Simulation summary

Al2Bi3Ga2P (space group P3m1, trigonal) was studied in PET-MAD-S 1.6 (machine-learned potential), where its volume equals 28.9 Å³ per atom.

Within PET-OMAD-S (machine-learned potential), AlBGaInP4 (space group Pm, monoclinic) (remark: without LO-TO splitting) is found to have a highest zone-center phonon frequency of 623 cm⁻¹.

HgGeSb2 (space group R-3m) was studied in BEEF-vdW (remark: without LO-TO splitting), where its highest zone-center phonon frequency equals 125 cm⁻¹.

Within PBEsol, KInCl3 (space group R3) (-0.5% biaxial strain in the (0001) plane) is found to have a static dielectric constant of 9.8.

Within SevenNet-l3i5 (machine-learned potential), Co2Cu2NiPt (space group P4/mmm, tetragonal) (+1% (001) biaxial strain) is found to have an energy relative to the unstrained cell of 1.073 meV/atom and a mean in-plane stress, positive in tension of 1.403 GPa.

Within rVV10, CaAs2 (space group C2/m) is found to have a density of states within about 0.2 eV of the Fermi level of 0.270 states/eV per atom.

KRhTe2 (space group P-3m1, trigonal) was studied in r2SCAN (remark: without LO-TO splitting), where its highest zone-center phonon frequency equals 196 cm⁻¹.

Cd3LuY2 (space group P-3m1, trigonal) was studied in WC (remark: doubtful: it includes the strain energy of another functional's geometry), where its formation energy equals -0.36 eV per atom.

Within PBEsol+D3(BJ), ordered Mg0.5Cd0.5O (space group R3m, rhombohedral) (remark: without LO-TO splitting) is found to have a highest zone-center phonon frequency of 578 cm⁻¹.

Within PBEsol, CoPdZn10 (space group C2/m, monoclinic) is found to have a volume of 13.3 Å³ per atom.

Within MACE-MPA-0 (machine-learned potential), GaPdRhZn (space group F-43m, cubic) is found to have a lowest optical phonon at the zone centre (negative if imaginary) of 140.5 cm⁻¹.

Within PBEsol, AlGaSe6Zn3 (space group R3m, rhombohedral) is found to have a shear modulus (Hill average) of 22.55 GPa, a Young's modulus (Hill average) of 59.81 GPa, an elastic constant C11 of 92.88 GPa, an elastic constant C12 of 47.43 GPa, an elastic constant C13 of 34.16 GPa and an elastic constant C33 of 99.57 GPa.